Computed values

Task: estimate the PET-OMAD-S (machine-learned potential) result for Zn4OTe3 in P-43m.
Answer: atomic volume 23.0 Å^3/atom

Task: estimate the DFT (PBEsol) result for HgCd5S4Te2 in R3.
Answer: isotropic shear modulus μ (Hill approximation) 15.23 GPa, Young's modulus (Voigt–Reuss–Hill average) 41.54 GPa, elastic stiffness coefficient c11 72.54 GPa, elastic stiffness coefficient c12 42.51 GPa and elastic stiffness coefficient c13 36.51 GPa

Task: estimate the HISS result for KCoO2 in P4/nmm (remark: not the ground state).
Answer: lowest optical phonon frequency at Γ (imaginary shown as negative) 108.0 cm^-1

Task: estimate the PET-MAD-S 1.6 (machine-learned potential) result for KLaBaF6 in P3 (remark: doubtful).
Answer: atomic volume 16.3 Å^3/atom

Q: What does rSCAN give for BaSrCa2Sb2O in I4mm (-3.6% (001) biaxial strain)?
A: The strain energy is 27.86 meV/atom and the direction-averaged in-plane stress σip (positive for tension) is -4.337 GPa.

Q: What does evGW@r²SCAN give for AgGa2AsSe2 in I-4m2?
A: The computed band gap is 0.95 eV.

Task: estimate the r²SCAN+SOC result for HfTa2W3 in P-3m1.
Answer: E_form 0.06 eV per atom

Q: What does PET-OMAD-S (machine-learned potential) give for RhAl in R-3m?
A: The compression modulus is 190 GPa.

Task: estimate the HSE06 hybrid DFT result for Mg2Zn3S4Te in R3m.
Answer: computed smallest direct gap 1.154 eV

Q: What does r²SCAN+D3(BJ) give for CuAgZnGeS4 in I-4 (applied [110]–[001] shear of +2.25%)?
A: The computed smallest direct gap is 0.784 eV.

Q: What does sX-LDA give for LiLaPtSn in F-43m?
A: The computed smallest direct gap is 0.899 eV.

Task: estimate the PET-OMAD-S (machine-learned potential) result for Hf2ZrTe3H6 in Cm.
Answer: compression modulus 83 GPa